single Ar atom inserted into amorphous Ta4N5, results from individual cells averaged; r2SCAN (remark: not checked against measurements; a cell of the glass isn't fully settled; the settled glass's own saddles weren't calculated, which makes the barrier unsure; a most stable site has a host atom moved to another place, and a lower one may have been missed; leaves out a cell with no converged saddle; a learned potential made the glass); zero-point correction to the activation energy of diffusion 0.00 eV